First-principles data

formula, space group, system, method, remark, result
CdHgBe5S7 (cadmium mercury beryllium sulfide), R3m, -, PET-OMAD-S+D3(BJ) (machine-learned potential), -, energy of formation -0.9 eV/atom
intermetallic PtZnAg2, P4mm, -, DFT-PBEsol, -, bulk modulus 146 GPa
ScTi2Al4, I4/mmm, -, PET-MAD-S 1.6 (machine-learned potential), -, lowest optical phonon at the zone centre (negative if imaginary) 150.5 cm⁻¹
orthorhombic perovskite KNbO3, -, -0.8% (010) biaxial strain, WC, -, calculated band gap 2.1 eV
CsYCdBr6 (cesium yttrium cadmium bromide), P312, -, PBE0-1/3, -, bulk modulus 12 GPa
CdZn2S3 (cadmium zinc sulfide), Imm2, -, DFT-PBEsol, without LO-TO splitting, top optical phonon 327 cm-1
Mg3Al2Se6 (magnesium aluminum selenide), R3, -, DFT-PBEsol, -, static permittivity 8
Sc3FeO (scandium iron oxide), Pm-3m, -, PET-OMat-S (machine-learned potential), -, volume 17 Å³/atom
AlB2P3, P3m1, -, DFT-PBEsol, -, lowest optical phonon at the zone centre (negative if imaginary) 109.2 cm⁻¹
CaZnBr2, R-3m, on the lattice of CaHgBr2, DFT-HSE06, -, calculated smallest direct gap 3.374 eV
intermetallic Rh3Sn, I4/mmm, -, DFT-HSE06, doubtful: it includes the strain energy of another functional's geometry, energy of formation -0.4 eV/atom
Lu4C3 (lutetium carbide), I-43d, in the Sc4C3 lattice, HLE16, -, calculated smallest direct gap 0.429 eV